DFT results

Within r²SCAN + a Boltzmann size-effect model, tetragonal ZrCo2Si2 (I4/mmm, tetragonal) ((110)-oriented single crystal, current in the (110) plane at 90° to [1-10], completely diffuse boundary scattering at the surfaces) (remark: not checked against measurements; its bulk resistivity comes from a calculation that missed its lab check) is found to have a square-wire resistivity at 295 K (5 nm wide) of 20.6 μΩ cm, a square-wire resistivity at 295 K (10 nm wide) of 14.1 μΩ cm and a square-wire resistivity at 295 K (20 nm wide) of 10.7 μΩ cm. Within scalar-relativistic r²SCAN, an isolated pair of neutral Li and Ni atoms (lowest electronic state found, the interaction energy over the bare nuclei's repulsion) (remark: not checked against measurements) is found to have a screening function (0.3 Å apart) of 0.177, a screening function (0.35 Å apart) of 0.139, a screening function (0.4 Å apart) of 0.111, a screening function (0.45 Å apart) of 0.0907, a screening function (0.5 Å apart) of 0.0747 and a screening function (0.6 Å apart) of 0.0510.